Simulation summary

PBEsol gives Sr₆S₅Se [C2/m] (remark: doubtful) a cell volume per atom of 27.1 Å³/atom.
LDA gives CsKPdC2 [P3m1] a calculated smallest direct gap of 1.647 eV.
PBEsol gives AgInSTe [I212121] a bulk modulus B of 50 GPa.
LDA predicts that H₆O₂ICl [R3m] (remark: doubtful: it relaxed to a cell whose proportions differ from the given one's by over 8%) has a reciprocal of the direction-averaged inverse hole effective mass of 1.643 m0, a Hill shear modulus of 8.50 GPa, a polycrystalline Young's modulus (Hill) of 21.85 GPa, an elastic tensor component C11 of 43.99 GPa, an elastic tensor component C12 of 19.60 GPa and an elastic tensor component C13 of 12.18 GPa.
r²SCAN+SOC predicts that Bi₂Sc₃Se [Immm] has a formation enthalpy of -1.13 eV per atom.
r2SCAN gives RbCs₃HFBr₂ [Pm] a mass density of 3.757 g/cm3, a ⟨d_NN⟩ of 3.155 Å, an a of 8.054 Å, a unit-cell parameter b of 4.682 Å, a unit-cell parameter c of 8.227 Å and a conventional unit cell angle β of 108.9 degrees.
RPA@r²SCAN predicts that ZnMg₂N₂ [I4/mmm] has a formation enthalpy of -0.58 eV per atom.
rev-vdW-DF2 gives AuSn [P21/m] a density of states within about 0.2 eV of the Fermi energy of 0.419 states/eV per atom and an average Fermi velocity of 9.863 10⁵ m/s.